Calculated properties

We ran r2SCAN+rVV10 on a Cl atom (in Cl4HOSi2; bonded to Si; one of 4 alike) of the adsorbed product of the step O-Si(SiCl3)Cl2* + H2O → O-Si(SiCl3)Cl(OH)* + HCl (earlier: Si2Cl6 binds at O-H and loses Cl as HCl; SiCl3 = trichlorosilyl) on α-cristobalite SiO2(101) with 4.9 single silanols per nm² (coverage 0.61 per nm²) (remark: the product may have lower forms) and found that its d(Cl–Si) is 2.03 Å and its height relative to the topmost heavy atom of the surface before adsorption is 4.8 Å.
When a Cl atom (bonded to Si; one of 3 alike) of intact adsorbed Si2Cl6 on clean MgO(100) (at a coverage of 0.71/nm²) is calculated with r2SCAN+rVV10 (remark: a bond of the surface opens), the d(Cl–Si) is 2.07 Å and the height relative to the topmost heavy atom of the surface before adsorption is 3.1 Å.
When a Cl atom (in Cl3Si; bonded to Si) of reacted SiCl4 (split into Cl3Si (on Hf and O) and Cl (on Hf)) on bare m-HfO2(-111) surface (at a coverage of 0.76/nm²) is calculated with r2SCAN+rVV10 (remark: other products may be lower), the d(Cl–Si) is 2.01 Å and the height relative to the topmost heavy atom of the surface before adsorption is 3.0 Å.
We ran r2SCAN+rVV10 on a Cl atom (in ClH3NSi; bonded to Si) of the adsorbed product of the step N-SiHCl2* + NH3 → N-SiHCl(NH2)* + HCl (earlier: SiHCl3 binds at N-H and loses Cl as HCl) on β-Si3N4 (0001) with surface densities of 6.0 nm⁻² for NH2 and 6.0 nm⁻² for NH (at a coverage of 0.67/nm²) (remark: the product may have lower forms) and found that its d(Cl–Si) is 2.09 Å and its height relative to the topmost heavy atom of the surface before adsorption is 2.6 Å.
When a Cl atom (bonded to Si, and to Mo of the surface) of intact adsorbed SiH2Cl2 on clean Mo(110) surface (at a coverage of 0.89/nm²) is calculated with r2SCAN+rVV10 (remark: at best metastable, as a reacted form is lower), the d(Cl–Si) is 2.26 Å, the bond length between adsorbate Cl and surface Mo is 2.59 Å and the height relative to the topmost heavy atom of the surface before adsorption is 2.6 Å.
We ran r2SCAN+rVV10 on a Cl atom (in C3H7Cl2Si; bonded to Si; one of 2 alike) of reacted Si(nPr)Cl3 (split into C3H7Cl2Si (on O) and Cl (with no bond to the surface)) on amorphous Al2O3 with a surface OH density of 7.2 nm⁻² (at a coverage of 0.90/nm²) (remark: one small patch, and a learned potential made the glass; the surface is metastable, as it has a lower form; other products may be lower) and found that its d(Cl–Si) is 2.05 Å and its height relative to the topmost heavy atom of the surface before adsorption is 0.6 Å.
We ran r2SCAN+rVV10 on a Cl atom (bonded to Si, and to Ru of the surface) of intact adsorbed SiMe3Cl on Ru(0001), with a quarter layer of O in hcp hollows (2×2) (coverage 0.99 per nm²) (remark: at best metastable, as a reacted form is lower) and found that its d(Cl–Si) is 2.15 Å, its bond length between adsorbate Cl and surface Ru is 2.54 Å and its height relative to the topmost heavy atom of the surface before adsorption is 1.3 Å.
When a Cl atom (in Cl2Si; bonded to Si, and to Ir of the surface) of reacted SiH2Cl2 (split into Cl2Si (on Ir) and 2 × H (on Ir)) on clean Ir(111) surface (at a coverage of 0.98/nm²) is calculated with r2SCAN+rVV10 (remark: other products may be lower), the d(Cl–Si) is 2.14 Å, the bond length between adsorbate Cl and surface Ir is 2.65 Å and the height relative to the topmost heavy atom of the surface before adsorption is 2.7 Å.
We ran r2SCAN+rVV10 on a Cl atom (in Cl3Si; bonded to Si; one of 3 alike) of reacted SiCl4 (split into Cl3Si (on Si) and Cl (on Si)) on bare Si(100), with buckled dimers (p(2×2)) (coverage 0.85 per nm²) (remark: other products may be lower) and found that its d(Cl–Si) is 2.04 Å and its height relative to the topmost heavy atom of the surface before adsorption is 2.8 Å.
When a Cl atom (in Cl4Si2; bonded to Si; one of 2 alike) of reacted Si2Cl6 (split into Cl4Si2 (on Ni and Si) and 2 × Cl (on Si)) on bare NiSi(010), in the setting Pnma, whose b is the shortest axis (coverage 0.89 per nm²) is calculated with r2SCAN+rVV10 (remark: the thin slab distorts; the surface is metastable, as it has a lower form; other products may be lower), the d(Cl–Si) is 2.07 Å and the height relative to the topmost heavy atom of the surface before adsorption is 3.6 Å.
When a Cl atom (in C2H6ClSi; bonded to Si, and to Ga of the surface) of reacted SiMe3Cl (split into C2H6ClSi (on Ga and N) and CH3 (on Ga)) on clean GaN(10-10) (at a coverage of 1.01/nm²) is calculated with r2SCAN+rVV10 (remark: other products may be lower), the d(Cl–Si) is 2.20 Å, the bond length between adsorbate Cl and surface Ga is 2.41 Å and the height relative to the topmost heavy atom of the surface before adsorption is 2.1 Å.